Calculated properties

PBEsol (partly with r2SCAN force constants) + T-matrix and Boltzmann transport predicts that substitutional iron on the carbon site (Fe_C) in β-SiC (q = +2, spin moment 2 μB, Fe relaxed off-site into an interstitial-vacancy-like configuration, defect density 1e20 cm⁻³, without phonon-carrier scattering) (remark: the same calculation in r2SCAN missed its lab check on dopants that give free carriers; the defect's scattering is probably a little low; leaves out scattering by the defect's spin or reorientation; may not be converged in the phonon mesh; from a small supercell, whose images affect the defect strongly; rough, as it relaxed to another structure than r2SCAN's; that move may be an artifact of one k-point; rough, as its distortion may be an artifact of one k-point; sensitive to a small gap between the defect's levels) has a suppression of the phonon thermal conductivity at 300 K of 69 % and a defect-induced thermal resistivity at 300 K of 4.7 m K/kW.